Q: What does r2SCAN0 give for tetragonal K2LiScBr6 (space group No. 87) ((001) in-plane biaxial strain of +1.5%, no out-of-plane cell relaxation)?
A: The computed smallest valence-to-conduction band gap at the same k-point is 5.584 eV.

Task: estimate the r2SCAN+rVV10 result for orthorhombic Pb3Ni2O5 (space group No. 65).
Answer: lattice parameter a 3.848 angstrom, cell length b 21.39 angstrom, cell parameter along the c axis 3.457 angstrom, D_calc 9.558 g/cm^3 and mean NN distance 2.072 angstrom

Task: estimate the PET-OMat-S (machine-learned potential) result for tetragonal Ti2Mn2Rh2AlGe (space group No. 115).
Answer: arithmetic mean of the Voigt and Reuss shear moduli 98.93 GPa, Hill Young's modulus EH 253.3 GPa, single-crystal elastic constant C11 323.0 GPa, single-crystal elastic constant C12 129.7 GPa, single-crystal elastic constant C13 123.2 GPa and single-crystal elastic constant C33 330.2 GPa

Q: What does HISS+SOC give for anti-NiAs-type NbN (uniaxial strain ε = +3% along [11-20])?
A: The electronic DOS in a window of about ±0.2 eV centered on the Fermi energy is 0.123 states/eV per atom.